Relaxed structures from a DFT study of Mo on Si's site at the Si core of the 90° Shockley partial in SiC (F-43m)

They can include metastable forms and reference structures, such as a clean host or a free molecule. Learned potentials proposed many of the starting structures, and made any amorphous part.

The defect in the dipole's cell (C288MoSi287, net moment 2 μB), relaxed in r2SCAN:
576
Lattice="15.0888 -15.1411 0.0158 16.9147 15.1411 -0.0209 0 0 12.3218" pbc="T T T"
Si 17.458 -12.287 0.011
C 12.055 -10.414 0.011
Si 13.837 -9.778 0.01
C 8.443 -7.879 0.018
C 13.824 -7.882 0.008
Si 15.61 -7.255 0.006
C 15.647 -5.364 0.006
C 20.927 -5.383 0.005
Si 22.699 -4.787 0.022
Si 6.597 -4.691 0.014
Si 12.094 -4.711 0.003
Si 17.435 -4.735 0.003
C 22.753 -2.901 0.023
C 27.84 -2.916 0.007
C 6.516 -2.8 0.01
C 17.543 -2.845 0
Si 2.849 -2.199 0.005
C 2.608 -0.31 0.03
C 14.31 -0.311 -0.002
Si 0.805 0.321 0.003
Si 6.049 0.358 0.017
C 16.285 2.213 -0.004
C 27.268 2.159 0.006
Si 18.085 2.843 -0.007
Si 29.043 2.83 -0.006
Si 12.833 2.904 -0.003
C 18.156 4.734 0
C 23.55 4.683 0.029
C 12.87 4.768 0.004
Si 25.352 5.333 0.005
Si 14.631 5.38 0.001
Si 19.951 5.355 0.005
C 9.338 7.243 -0.005
C 14.634 7.256 0.005
C 19.965 7.253 0.003
Si 11.102 7.853 0.018
Si 16.397 7.888 -0.001
Si 21.754 7.888 0.008
C 11.078 9.715 0.046
C 16.355 9.774 -0.005
C 21.726 9.79 -0.001
Si 12.823 10.356 0.005
Si 18.117 10.407 -0.008
Si 14.464 12.908 -0.018
Si 10.936 0.507 0.127
Si 23.546 2.757 0.065
Si 24.521 -2.323 0.17
C 25.056 -0.499 0.606
Si 8.84 0.53 1.141
C 26.589 -0.493 1.316
C 9.463 -2.716 1.381
C 13.051 -12.935 1.547
C 14.738 -10.406 1.549
C 20.032 -10.373 1.53
Si 16.507 -9.773 1.547
C 11.131 -7.885 1.548
C 16.492 -7.886 1.546
C 21.775 -7.883 1.536
Si 12.931 -7.252 1.549
Si 18.263 -7.253 1.544
Si 23.545 -7.294 1.549
C 18.294 -5.371 1.543
C 12.969 -5.349 1.549
Si 20.068 -4.755 1.545
Si 9.371 -4.654 1.513
Si 14.775 -4.728 1.546
C 20.152 -2.87 1.539
C 3.775 -2.823 1.542
C 14.887 -2.835 1.547
Si 16.703 -2.203 1.539
Si 11.364 -2.131 1.52
C 22.174 -0.382 1.489
C 16.945 -0.317 1.525
Si 18.768 0.311 1.497
Si 30.17 0.312 1.511
C 3.26 2.225 1.533
C 13.66 2.228 1.538
C 18.965 2.199 1.527
C 8.457 2.334 1.453
Si 20.798 2.804 1.533
Si 4.985 2.897 1.516
Si 15.434 2.854 1.538
Si 10.211 2.958 1.52
C 15.498 4.739 1.541
C 20.847 4.709 1.543
C 26.244 4.668 1.54
C 10.223 4.803 1.535
Si 6.697 5.401 1.506
Si 11.992 5.386 1.543
Si 17.276 5.368 1.54
C 17.286 7.258 1.54
Si 13.746 7.875 1.546
Si 19.064 7.886 1.541
C 13.709 9.751 1.548
C 19.026 9.781 1.536
Si 15.456 10.395 1.536
Si 20.802 10.422 1.534
C 15.361 12.28 1.523
Si 17.097 12.929 1.522
C 16.882 14.821 1.518
Si 14.813 -12.296 1.55
Si 11.132 -9.803 1.553
Si 7.544 -7.229 1.56
C 23.54 -5.446 1.558
C 7.545 -5.292 1.552
Si 25.289 -4.838 1.624
Si 21.925 -2.272 1.553
Si 26.962 -2.329 1.554
Si 5.546 -2.165 1.561
C 5.326 -0.27 1.609
C 11.786 -0.282 1.579
Si 3.474 0.339 1.563
Si 13.524 0.338 1.553
Si 26.269 2.729 1.552
Si 22.655 5.329 1.568
C 11.988 7.247 1.555
C 22.665 7.252 1.551
C 25.261 -2.995 1.714
C 24.385 2.108 1.656
Si 23.921 0.233 1.869
C 9.176 -0.175 2.867
C 29.274 -0.336 3.011
Si 21.344 0.269 3.018
Si 27.399 0.265 2.963
Si 7.583 2.945 3.008
C 7.58 4.8 3.039
C 15.714 -12.927 3.089
Si 17.464 -12.289 3.092
C 12.051 -10.421 3.089
C 17.395 -10.404 3.086
Si 13.835 -9.782 3.088
Si 19.151 -9.764 3.08
C 8.442 -7.882 3.098
C 13.824 -7.886 3.087
C 19.132 -7.891 3.082
Si 15.609 -7.256 3.085
Si 20.895 -7.276 3.079
Si 10.238 -7.23 3.086
C 15.648 -5.366 3.084
C 20.903 -5.418 3.084
C 10.261 -5.299 3.075
Si 22.668 -4.846 3.091
Si 6.608 -4.668 3.097
Si 12.085 -4.698 3.088
Si 17.434 -4.736 3.083
C 22.676 -3.02 3.089
C 27.843 -2.903 3.102
C 12.175 -2.798 3.096
C 17.539 -2.848 3.08
C 6.446 -2.749 3.103
Si 2.843 -2.203 3.09
Si 14.035 -2.187 3.09
Si 19.329 -2.224 3.077
Mo 8.472 -2.104 3.056
C 2.617 -0.311 3.088
C 14.31 -0.304 3.11
C 19.551 -0.335 3.056
Si 0.817 0.322 3.071
Si 16.115 0.325 3.085
Si 10.919 0.385 3.084
C 16.292 2.213 3.077
C 21.661 2.157 3.096
C 27.243 2.164 3.065
C 5.83 2.336 3.065
C 11.04 2.266 3.057
Si 18.091 2.84 3.073
Si 29.032 2.82 3.061
Si 12.807 2.87 3.075
C 12.854 4.746 3.082
C 18.158 4.732 3.078
C 23.547 4.682 3.129
Si 25.353 5.329 3.087
Si 9.343 5.401 3.071
Si 14.623 5.368 3.081
Si 19.954 5.353 3.083
C 14.627 7.247 3.084
C 9.337 7.253 3.081
C 19.967 7.254 3.081
Si 11.105 7.848 3.101
Si 16.393 7.882 3.081
Si 21.757 7.891 3.087
C 11.087 9.7 3.129
C 16.351 9.769 3.077
C 21.729 9.8 3.078
Si 12.822 10.359 3.094
Si 18.113 10.403 3.074
C 18.007 12.292 3.065
Si 14.459 12.917 3.056
Si 6.022 0.478 3.21
Si 23.534 2.758 3.185
Si 24.356 -2.348 3.267
C 23.845 -0.514 3.731
Si 8.133 0.505 4.239
C 22.307 -0.502 4.404
C 26.732 -0.38 4.548
C 8.441 2.323 4.546
C 13.037 -12.938 4.623
Si 14.808 -12.301 4.628
C 14.734 -10.41 4.629
C 20.031 -10.37 4.628
Si 11.15 -9.781 4.63
Si 16.504 -9.776 4.627
C 11.141 -7.873 4.625
C 16.489 -7.889 4.626
C 21.777 -7.882 4.62
Si 18.259 -7.257 4.622
Si 23.545 -7.284 4.636
Si 7.542 -7.234 4.64
Si 12.936 -7.247 4.626
C 18.288 -5.377 4.623
C 23.542 -5.429 4.644
C 7.544 -5.303 4.635
C 12.974 -5.35 4.623
Si 20.061 -4.768 4.622
Si 9.373 -4.68 4.637
Si 14.778 -4.729 4.624
C 20.137 -2.894 4.62
C 3.757 -2.842 4.642
C 14.893 -2.839 4.624
Si 21.907 -2.329 4.611
Si 26.956 -2.272 4.632
Si 5.51 -2.166 4.643
Si 16.705 -2.204 4.621
C 16.947 -0.318 4.621
Si 3.416 0.332 4.645
Si 13.454 0.345 4.648
Si 18.748 0.315 4.603
Si 30.149 0.309 4.571
C 3.255 2.226 4.62
C 13.646 2.226 4.62
C 18.953 2.204 4.617
Si 15.43 2.849 4.617
Si 20.778 2.818 4.621
Si 26.339 2.808 4.638
Si 4.982 2.901 4.616
Si 10.2 2.906 4.595
C 15.495 4.736 4.621
C 20.84 4.718 4.628
C 26.28 4.712 4.623
C 10.216 4.77 4.607
Si 6.699 5.398 4.591
Si 11.985 5.373 4.625
Si 17.275 5.364 4.619
C 11.985 7.237 4.638
C 17.284 7.253 4.62
C 22.661 7.256 4.632
Si 13.745 7.868 4.627
Si 19.062 7.881 4.621
C 13.71 9.742 4.628
C 19.021 9.773 4.616
Si 15.455 10.396 4.616
Si 20.795 10.412 4.619
C 15.36 12.285 4.603
Si 17.098 12.93 4.604
C 16.883 14.823 4.585
Si 25.298 -4.826 4.683
C 25.275 -2.975 4.739
C 9.459 -2.762 4.715
Si 11.324 -2.145 4.661
C 5.162 -0.291 4.679
C 11.598 -0.26 4.693
C 24.558 2.142 4.741
Si 22.647 5.339 4.65
Si 24.988 0.259 4.954
C 7.832 -0.285 5.962
Si 21.517 0.259 6.048
Si 8.312 -2.138 6.127
C 19.639 -0.339 6.102
C 29.357 -0.339 6.126
Si 27.565 0.264 6.082
C 21.693 2.157 6.138
C 5.876 2.251 6.142
Si 7.589 2.933 6.099
C 7.579 4.789 6.126
Si 9.344 5.388 6.146
Si 14.464 12.908 6.144
C 15.708 -12.927 6.17
Si 17.458 -12.287 6.171
C 12.055 -10.415 6.172
C 17.395 -10.4 6.167
Si 13.837 -9.778 6.171
Si 19.149 -9.747 6.16
C 8.443 -7.883 6.18
C 13.824 -7.883 6.168
C 19.137 -7.873 6.162
Si 15.609 -7.255 6.167
Si 20.906 -7.256 6.16
Si 10.244 -7.248 6.171
C 15.647 -5.364 6.166
C 20.927 -5.383 6.166
C 10.278 -5.342 6.164
Si 22.699 -4.787 6.182
Si 6.595 -4.696 6.175
Si 12.095 -4.716 6.166
Si 17.435 -4.735 6.164
C 22.752 -2.901 6.184
C 27.84 -2.917 6.168
C 6.512 -2.805 6.171
C 12.214 -2.822 6.17
C 17.543 -2.846 6.161
Si 2.849 -2.2 6.181
Si 14.047 -2.196 6.167
Si 19.341 -2.221 6.152
C 2.61 -0.31 6.193
C 14.306 -0.313 6.166
Si 0.806 0.321 6.165
Si 16.102 0.324 6.153
Si 6.053 0.356 6.173
C 16.284 2.212 6.159
C 27.267 2.159 6.167
C 11.076 2.349 6.151
Si 18.084 2.843 6.155
Si 23.545 2.756 6.227
Si 29.043 2.83 6.155
Si 12.829 2.901 6.159
C 18.155 4.733 6.162
C 23.55 4.682 6.191
C 12.868 4.766 6.165
Si 25.352 5.331 6.167
Si 14.63 5.378 6.163
Si 19.95 5.354 6.166
C 9.338 7.242 6.157
C 14.633 7.255 6.166
C 19.964 7.252 6.164
Si 11.102 7.852 6.18
Si 16.396 7.887 6.161
Si 21.753 7.886 6.169
C 11.078 9.715 6.208
C 16.354 9.773 6.158
C 21.724 9.788 6.159
Si 12.823 10.355 6.166
Si 18.116 10.407 6.156
C 18.01 12.296 6.153
Si 24.521 -2.324 6.33
Si 10.924 0.503 6.296
C 25.056 -0.5 6.766
Si 8.821 0.507 7.326
C 26.588 -0.493 7.477
C 9.412 -2.738 7.627
C 22.174 -0.382 7.65
C 8.452 2.32 7.624
C 13.052 -12.935 7.708
Si 14.814 -12.296 7.711
C 14.739 -10.406 7.71
C 20.031 -10.37 7.689
Si 11.133 -9.806 7.715
Si 16.507 -9.773 7.708
C 11.133 -7.891 7.712
C 16.492 -7.886 7.706
C 21.775 -7.883 7.697
Si 12.932 -7.255 7.711
Si 18.263 -7.253 7.704
Si 23.545 -7.294 7.71
Si 7.544 -7.231 7.722
C 12.97 -5.353 7.711
C 18.294 -5.371 7.704
C 23.54 -5.446 7.719
C 7.548 -5.298 7.711
Si 20.068 -4.755 7.705
Si 9.368 -4.666 7.676
Si 14.776 -4.73 7.708
C 20.152 -2.87 7.7
C 3.814 -2.814 7.719
C 14.889 -2.837 7.711
Si 21.926 -2.272 7.714
Si 26.961 -2.329 7.716
Si 11.345 -2.151 7.69
Si 16.704 -2.205 7.701
Si 5.601 -2.146 7.733
C 11.762 -0.298 7.748
C 16.945 -0.318 7.687
Si 3.478 0.342 7.723
Si 13.508 0.329 7.719
Si 18.768 0.311 7.659
Si 30.17 0.312 7.672
C 3.261 2.227 7.693
C 13.652 2.221 7.7
C 18.965 2.199 7.689
Si 26.269 2.728 7.714
Si 20.798 2.805 7.694
Si 4.983 2.901 7.675
Si 10.203 2.948 7.683
Si 15.429 2.851 7.7
C 15.496 4.737 7.702
C 20.848 4.71 7.704
C 26.245 4.667 7.701
C 10.22 4.796 7.697
Si 22.655 5.329 7.729
Si 6.697 5.401 7.666
Si 11.989 5.382 7.704
Si 17.275 5.368 7.701
C 11.987 7.244 7.717
C 17.288 7.259 7.702
C 22.666 7.253 7.711
Si 13.745 7.873 7.708
Si 19.068 7.891 7.702
C 13.708 9.749 7.71
C 19.035 9.787 7.698
Si 15.456 10.395 7.698
Si 20.815 10.43 7.698
C 15.361 12.28 7.687
Si 17.097 12.93 7.688
C 16.882 14.821 7.68
Si 25.289 -4.838 7.785
C 5.335 -0.259 7.772
C 24.385 2.108 7.818
C 25.26 -2.995 7.875
Si 23.921 0.233 8.03
C 9.096 -0.275 9.055
Si 27.399 0.265 9.124
C 15.714 -12.927 9.25
C 17.395 -10.404 9.247
Si 13.835 -9.783 9.249
Si 19.15 -9.763 9.24
C 13.825 -7.888 9.249
C 19.132 -7.89 9.243
Si 15.61 -7.257 9.246
Si 20.895 -7.274 9.239
Si 10.238 -7.232 9.248
C 15.649 -5.367 9.246
C 20.903 -5.417 9.245
C 10.259 -5.305 9.237
Si 12.084 -4.704 9.25
Si 17.435 -4.737 9.244
C 22.676 -3.02 9.25
C 17.542 -2.849 9.241
Si 19.33 -2.224 9.238
Si 8.6 -2.103 9.187
C 2.62 -0.308 9.248
C 19.552 -0.336 9.216
C 29.274 -0.335 9.172
Si 0.819 0.322 9.231
Si 10.87 0.349 9.25
Si 16.112 0.324 9.245
Si 21.344 0.269 9.179
C 11.018 2.239 9.218
C 16.29 2.212 9.237
C 27.243 2.164 9.226
C 5.823 2.351 9.227
Si 18.091 2.841 9.233
Si 29.033 2.819 9.222
Si 7.579 2.949 9.172
Si 12.793 2.856 9.235
C 12.847 4.736 9.243
C 18.161 4.736 9.239
C 7.579 4.802 9.2
Si 25.353 5.329 9.249
Si 9.342 5.4 9.232
Si 14.619 5.363 9.242
Si 19.958 5.358 9.243
C 14.627 7.245 9.245
C 9.336 7.253 9.242
C 19.976 7.265 9.241
Si 16.393 7.882 9.242
Si 21.77 7.906 9.247
C 16.355 9.77 9.238
C 21.759 9.83 9.238
Si 18.118 10.406 9.235
C 18.017 12.296 9.226
Si 14.457 12.917 9.217
Si 17.465 -12.288 9.253
C 12.052 -10.423 9.251
C 8.442 -7.883 9.259
Si 22.668 -4.846 9.252
Si 6.65 -4.637 9.257
C 27.842 -2.903 9.263
C 12.171 -2.805 9.258
C 6.641 -2.669 9.256
Si 2.858 -2.199 9.251
Si 14.032 -2.191 9.251
C 14.305 -0.307 9.27
C 21.662 2.157 9.257
Si 23.535 2.758 9.347
C 23.547 4.683 9.29
Si 11.105 7.848 9.262
C 11.087 9.7 9.29
Si 12.822 10.358 9.255
Si 24.356 -2.348 9.428
Si 6.013 0.5 9.374
C 23.845 -0.513 9.892
Si 8.107 0.515 10.407
C 22.307 -0.502 10.565
C 26.732 -0.38 10.709
Si 30.149 0.309 10.731
C 8.44 2.324 10.706
C 16.884 14.824 10.744
C 13.037 -12.938 10.784
Si 14.808 -12.301 10.789
C 14.735 -10.41 10.79
C 20.03 -10.366 10.79
Si 11.151 -9.781 10.792
Si 16.505 -9.776 10.788
C 11.142 -7.874 10.786
C 16.49 -7.889 10.787
C 21.777 -7.88 10.78
Si 18.26 -7.257 10.783
Si 23.545 -7.283 10.797
Si 7.543 -7.23 10.8
Si 12.937 -7.248 10.787
C 12.975 -5.351 10.784
C 18.289 -5.378 10.785
C 23.542 -5.429 10.805
C 7.548 -5.299 10.797
Si 20.062 -4.768 10.783
Si 25.298 -4.826 10.844
Si 9.364 -4.663 10.786
Si 14.779 -4.73 10.785
C 20.138 -2.894 10.781
C 3.798 -2.832 10.785
C 14.895 -2.841 10.783
C 9.404 -2.735 10.773
Si 21.908 -2.329 10.772
Si 26.955 -2.272 10.793
Si 11.303 -2.152 10.812
Si 16.706 -2.205 10.78
Si 5.567 -2.145 10.79
C 5.161 -0.283 10.841
C 11.588 -0.268 10.849
C 16.948 -0.319 10.779
Si 3.416 0.333 10.807
Si 13.448 0.341 10.805
Si 18.749 0.315 10.762
C 3.254 2.227 10.783
C 13.642 2.223 10.779
C 18.954 2.205 10.777
Si 15.428 2.848 10.776
Si 20.779 2.82 10.781
Si 26.339 2.808 10.799
Si 4.979 2.907 10.78
Si 10.197 2.905 10.756
C 15.495 4.736 10.781
C 20.841 4.721 10.788
C 26.28 4.712 10.784
C 10.216 4.769 10.768
Si 22.648 5.342 10.81
Si 6.698 5.402 10.751
Si 11.984 5.372 10.785
Si 17.276 5.365 10.78
C 11.985 7.237 10.798
C 17.287 7.256 10.781
C 22.664 7.26 10.793
Si 13.745 7.868 10.787
Si 19.067 7.886 10.781
C 13.711 9.742 10.788
C 19.031 9.78 10.775
Si 15.456 10.396 10.776
Si 20.81 10.422 10.776
C 15.359 12.286 10.761
Si 17.098 12.931 10.761
C 25.275 -2.974 10.9
C 24.558 2.142 10.902
Si 24.988 0.259 11.115
C 7.828 -0.274 12.12
Si 8.315 -2.124 12.235
Si 21.517 0.259 12.209
Si 27.565 0.264 12.243
C 15.708 -12.927 12.331
C 17.395 -10.4 12.329
Si 19.149 -9.746 12.324
C 19.137 -7.872 12.324
Si 20.906 -7.256 12.322
Si 10.242 -7.24 12.327
C 10.274 -5.328 12.313
C 12.213 -2.818 12.317
Si 14.047 -2.194 12.321
Si 19.341 -2.221 12.313
C 19.639 -0.338 12.262
C 29.357 -0.339 12.287
Si 16.105 0.325 12.31
C 21.693 2.158 12.298
C 5.876 2.254 12.305
C 11.081 2.354 12.309
Si 7.588 2.94 12.256
C 7.577 4.794 12.284
Si 9.344 5.39 12.306
C 18.011 12.296 12.302
